Calculated properties

At the DFT-PBEsol level, Mg substituting for Ag in Y2CoAgSb2 in R3m (1 in 4) shows a calculated largest Eg near the Fermi energy of 0.259 eV and a calculated electronic gap between occupied and empty levels of 0.000 eV.
At the DFT-PBEsol level, CaCl2 (calcium dichloride) in Fm-3m shows a calculated largest Eg near the Fermi energy of 4.713 eV and a calculated electronic gap between occupied and empty levels of 4.713 eV. Experimentally, CaCl2 (Pnnm) has a band gap of 10.5 eV (single crystal, XPS and quantum yield).
According to DFT-PBEsol, Ta_Nb in sulvanite copper niobium sulfide (site fraction 1/4) has a calculated largest Eg near the Fermi energy of 1.644 eV and a calculated electronic gap between occupied and empty levels of 1.644 eV.
According to mBJ, N substituting for O (next to 1 Al, 1 Cd and 2 In) in CdInAlO4 in Imma (1 in 16) has a calculated largest Eg near the Fermi energy of 2.013 eV and a calculated electronic gap between occupied and empty levels of 2.013 eV.
According to HSE06@PBE, As_P in chalcopyrite zinc germanium diphosphide (site fraction 1/16) has a calculated largest Eg near the Fermi energy of 1.839 eV and a calculated electronic gap between occupied and empty levels of 1.839 eV. When undoped ZnGeP2 (I-42d) is measured, the band gap is 2.2 eV.
According to PBEsol+D3(BJ), a neutral Si vacancy (site 2 of 3) in Ge3Si3N8 in Pm (28-atom cell) has a calculated largest Eg near the Fermi energy of 2.127 eV and a calculated electronic gap between occupied and empty levels of 0.000 eV.
According to PBE0@PBE, neutral Se_i in orthorhombic silicon(IV) selenide in Ibam (36-atom simulation cell, +1.5% equibiaxial strain parallel to (100)) has a calculated largest Eg near the Fermi energy of 3.057 eV and a calculated electronic gap between occupied and empty levels of 3.057 eV. Measurements on undoped SiSe2 (phase not stated) find a band gap of 2.4 eV.
According to DFT (r2SCAN), neutral Fe_Bi in BiFeO2S in P4mm (30-atom supercell) has a calculated largest Eg near the Fermi energy of 1.008 eV and a calculated electronic gap between occupied and empty levels of 1.008 eV.